Calculated properties

Task: estimate the r2SCAN+U result for Ca$_4$FeO$_5$ [R$\bar{3}$m, No. 166].
Answer: calculated minimum direct energy gap 3.04 eV

Q: What does PBE give for BaZn [Cmcm, No. 63]?
A: The magnetic moment per atom is 0.00 Bohr magnetons per atom.

Task: estimate the r2SCAN result for NbCo$_2$B [P2$_1$/c, No. 14].
Answer: maximum local magnetic moment 1.28 μ_B, saturation magnetic polarisation J$_s$ 0.00 T, absolute value of the spin polarization at E$_F$ 0.0 % and magnetic energy difference ΔE = E$_{other}$ − E$_{FM}$ (lowest-energy other order) -27 meV per magnetic atom

Q: What does r2SCAN give for Na(NH$_3$)NH$_2$ [Pmn2$_1$, No. 31]?
A: The volume is 9.0 Å³ per atom.